{"formula": "α-CaF2", "case": "substitutional Pt impurity at the Ca site", "xc": "r2SCAN meta-GGA", "remark": "this charge state isn't settled", "distance between Pt and its nearest neighbor F in the +3 charge state [angstrom]": 1.97, "displacement of Pt from the lattice site in charge state +3 [angstrom]": 0.00, "distance between Pt and its nearest neighbor F in the +2 charge state [angstrom]": 1.97, "displacement of Pt from the lattice site in charge state +2 [angstrom]": 0.00, "distance between Pt and its nearest neighbor F in the +1 charge state [angstrom]": 2.01, "displacement of Pt from the lattice site in charge state +1 [angstrom]": 0.00}